{"formula": "bare W(110)", "case": "one impact of a neutral 5 eV H atom, incident along the normal, aimed at a point 0.1 Å from the highest W atom, on a line that passes 0.10 Å from W at the top and 1.48 Å from W 2.1 Å below the top, slab at 0 K, at the moment of the greatest force on the projectile", "xc": "RPBE on r2SCAN geometries", "remark": "not checked against measurements; one trajectory, not a mean; leaves out the loss to the electrons, which may be larger", "potential energy U, with U = 0 for the slab at rest and the projectile infinitely far away [eV]": 5.30}